We ran MACE-MPA-0 (machine-learned potential) on SnBi2HfO6 in R3 and found that its energy of formation is -2.0 eV/atom.

When Pb5SSe3Te in R3m is calculated with LDA (remark: doubtful: it includes the strain energy of another functional's geometry), the energy of formation is -0.6 eV/atom.

We ran PBEsol on La6As3PSe2 in C2/m and found that its energy of formation is -1.8 eV/atom.

We ran HSE06 on Ga3AsBi2 in P4/mmm and found that its energy of formation is 0.2 eV/atom.

When TaNa3Se3Te in Cmc2_1 is calculated with PET-OMat-S (machine-learned potential), the energy of formation is -0.9 eV/atom.

When K2GeBr6 in I4/m is calculated with LAK, the energy of formation is -1.4 eV/atom.

When SnZnCa in P6_3/mmc is calculated with HSE06, the energy of formation is -0.5 eV/atom.

We ran PBEsol on Hg2Zn2STe3 in P3m1 and found that its energy of formation is -0.3 eV/atom.

We ran revTPSS on SnAg in Pm-3m and found that its energy of formation is 0.0 eV/atom.

When InNbTiC in P-3m1 is calculated with MACE-MPA-0 (machine-learned potential), the energy of formation is -0.6 eV/atom.

When SmCr2Si2 in I4/mmm is calculated with MACE-MPA-0 (machine-learned potential), the energy of formation is -0.4 eV/atom.

When MoMg2O4 in C2/c is calculated with BEEF-vdW (remark: doubtful: it includes the strain energy of another functional's geometry), the energy of formation is -2.1 eV/atom.

When BiTi in P6_3/mmc (initially P63/mmc) is calculated with r2SCAN, the energy of formation is -0.1 eV/atom.

We ran LDA on GaIn3As2Sb2 in Pmm2 and found that its energy of formation is -0.2 eV/atom.

We ran AM05 on Sn3Si4Ge7 in R3m (R3m ordered phase, 14% dissimilar pairs) and found that its energy of formation is 0.1 eV/atom.

We ran MACE-MPA-0 (machine-learned potential) on SnFeTl2Te4 in I-42m and found that its energy of formation is -0.2 eV/atom.

We ran r2SCAN+D3(BJ) on Ta4Se3S5 in Cm (Cm order with 50% unlike pairs) and found that its energy of formation is -1.1 eV/atom.

We ran r2SCAN+D3(BJ)-ATM on AlW4Ta5 in P4/mmm and found that its energy of formation is -0.1 eV/atom.

When A15 IrTi3 in Pm-3n is calculated with r2SCAN+D3(BJ)-ATM, the energy of formation is -0.6 eV/atom.

When Ag2BaNb2O7 in I4/mmm is calculated with LDA, the energy of formation is -2.5 eV/atom.

We ran MACE-MPA-0 (machine-learned potential) on MoTiAs in P-62m and found that its energy of formation is -0.6 eV/atom.

We ran HSE06 on Mn2CaAs2 in P4/nmm (remark: not the ground state; doubtful: it includes the strain energy of another functional's geometry) and found that its energy of formation is -0.6 eV/atom.

When Sn2Ti2SSe7 in P3m1 is calculated with rev-vdW-DF2, the energy of formation is -0.6 eV/atom.

We ran HSE06 on Ir2Si in P-62m (remark: doubtful: it includes the strain energy of another functional's geometry) and found that its energy of formation is -0.5 eV/atom.

When AlB3As4 in R3m is calculated with OFR2 (remark: doubtful: it includes the strain energy of another functional's geometry), the energy of formation is 0.0 eV/atom.

We ran r2SCAN on TiTa2HfO8 in P2/m and found that its energy of formation is -3.2 eV/atom.

When cubic inverse perovskite Ca3GeO is calculated with MACE-MPA-0 (machine-learned potential), the energy of formation is -1.6 eV/atom.

When MnCu4Te3Se in Cm is calculated with MACE-MPA-0 (machine-learned potential), the energy of formation is -0.1 eV/atom.

When Be2Pb3S5 in C2/m is calculated with N12 (remark: doubtful: it includes the strain energy of another functional's geometry), the energy of formation is -0.3 eV/atom.

We ran r2SCAN on Cs2TeO3 in P321 and found that its energy of formation is -1.7 eV/atom.

When YLaLi2S4 in I-4m2 is calculated with r2SCAN, the energy of formation is -2.1 eV/atom.

When La4SbTe3 in Cmmm is calculated with r2SCAN, the energy of formation is -1.8 eV/atom.